First-principles data

DFT-HSE06 gives C substituting for B paired with Si substituting for B in h-boron nitride (space group P6_3/mmc, No. 194) (at the measured lattice, charge +1, spin 1/2, about C1 symmetry, nucleus: B with 3 N at 1.41 to 1.51 Å, 2.62 Å from the atom with the most spin) (remark: in a test radical the isotropic part was over 25% off the all-electron value) an isotropic ¹¹B hyperfine coupling a of -2.35 MHz and an axial ¹¹B hyperfine coupling b (A∥ = a + 2b) of -0.61 MHz.